DFT results

MgCp2 adsorbed on bare cubic TaN(100), distorted, coverage 0.65 per nm², intact by r2SCAN+rVV10 (remark: partly dissociated, with a bond stretched by over 18%; the thin slab distorts; the surface is metastable, as it has a lower form) -> shortest bond from adsorbate C to surface Ta 2.56 Å, shortest bond from adsorbate Mg to surface N 2.06 Å, largest Δr(Mg–C) upon adsorption 0.695 Å, largest change in C-C bond length on adsorption -0.024 Å